Calculated properties

amorphous SiO2 with 4.1 OH per nm², carrying the product of O-H* + Mo(PhEt)2 → O-Mo(PhEt)(PhEt·H)*, reaction Mo(PhEt)(PhEt·H)* + H2 → MoH(PhEt)* + PhEt·H2, 1.45 nm² cell, gas at 10 Pa by transition-state theory on ωB97M-V//r2SCAN+rVV10 (remark: not checked against measurements; a lower path may exist; one patch of a glass that a learned potential made; the precursor's own reaction is doubtful; the slab has a lower form; with estimated vibrations) -> log10 of the net rate per site in s⁻¹, ignoring competing reactions (150 °C) -11.6, log10 of the net rate per site in s⁻¹, ignoring competing reactions (250 °C) -7.9, log10 of the net rate per site in s⁻¹, ignoring competing reactions (350 °C) -5.5, log10 of the net rate per site in s⁻¹, ignoring competing reactions (450 °C) -3.9